First-principles data

Mg2Cd4Se3Te3 (space group P3m1) by PBEsol -> conduction-band effective mass 0.09 m₀
Pb2HfSnO6 (space group Fm-3m) by SCAN -> conduction-band effective mass 0.29 m₀
Pb5STe4 (space group I4/mmm), +1% biaxial strain in the (001) plane by AM05 -> conduction-band effective mass 0.18 m₀
PZT 50/50 (space group P4/mbm) by PBEsol (remark: doubtful) -> conduction-band effective mass 0.69 m₀
K4CdP2 (space group R-3m), -1.6% uniaxial strain along [11-20] by MS2 -> conduction-band effective mass 0.29 m₀
HfTiI8 (space group C2) by PBE+D3(BJ) (remark: doubtful) -> conduction-band effective mass 3.71 m₀
Sr2ScNbO6 (space group I4/m), -1.5% uniaxial strain along [100] by PBEsol (remark: doubtful: the result may have an error that comes from the set-up or the analysis) -> conduction-band effective mass 0.80 m₀
Si3CO8 (space group P1) by r2SCAN -> conduction-band effective mass 0.58 m₀
ZnCdSn2O6 (space group R3) by r2SCAN -> conduction-band effective mass 0.21 m₀
1T-SnSSe, +1.5% biaxial strain in the (0001) plane by LDA (VWN) -> conduction-band effective mass 0.29 m₀
SiGe9 (space group Imm2) by PBEsol (remark: doubtful: the gap is so narrow that the bands may be inverted) -> conduction-band effective mass 0.11 m₀
KLaHf2O6 (space group Amm2) by PBE+U -> conduction-band effective mass 0.63 m₀
cubic aluminum arsenide, +1.2% uniaxial strain along [001] by PBE+D3(BJ) -> conduction-band effective mass 0.43 m₀ [measured: unstrained AlAs (zincblende, F-43m): electron mass = 0.35 m_e (X minimum)]
HgSiCS (space group P3m1) by r2SCAN (remark: doubtful) -> conduction-band effective mass 0.28 m₀
CuSbOS (space group R3m) by PBE+U+D3 -> conduction-band effective mass 0.58 m₀
BiAlO3 (space group R3m), at 2.5 GPa by PBEsol -> conduction-band effective mass 0.29 m₀